{"formula": "Dy1 K3 Sc2 Te6", "sg": "C2/m", "xc": "r2SCAN+rVV10 shifted to the HSE06 gap", "n_∞": 2.57, "high-frequency dielectric constant": 6.60, "refractive index n (λ = 589 nm)": 2.96, "double refraction at long wavelengths": 0.225, "birefringence (λ = 589 nm)": 0.470, "absorption threshold for vertical transitions at α = 1 μm⁻¹ [eV]": 2.41}
{"formula": "Cs3 H6 K1 Rb2", "sg": "C2/m", "xc": "r2SCAN+rVV10 shifted to the HSE06 gap", "n_∞": 1.67, "high-frequency dielectric constant": 2.78, "refractive index n (λ = 589 nm)": 1.72, "double refraction at long wavelengths": 0.003, "birefringence (λ = 589 nm)": 0.003, "Abbe number (ν_d)": 16}
{"formula": "Li3 Nd1 Pm2 Te6", "sg": "C2/m", "xc": "r2SCAN+rVV10 shifted to the HSE06 gap", "n_∞": 2.80, "high-frequency dielectric constant": 7.86, "refractive index n (λ = 589 nm)": 3.28, "double refraction at long wavelengths": 0.118, "birefringence (λ = 589 nm)": 0.230, "absorption threshold for vertical transitions at α = 1 μm⁻¹ [eV]": 2.56}
{"formula": "CaTiV(PO4)3", "sg": "Cc", "xc": "r2SCAN+U shifted to the HSE06 gap", "n_∞": 1.78, "high-frequency dielectric constant": 3.16, "refractive index n (λ = 589 nm)": 1.84, "double refraction at long wavelengths": 0.065, "birefringence (λ = 589 nm)": 0.098, "absorption threshold for vertical transitions at α = 1 μm⁻¹ [eV]": 2.66}